DFT results

Calculations on Sr$_{2}$AlNbO$_{6}$ (strontium aluminum niobium oxide) (space group P4/mmm) (uniaxial strain ε = +1.5% along [100]) with GGA-PBEsol yield a volume of 12.0 Å³ per atom.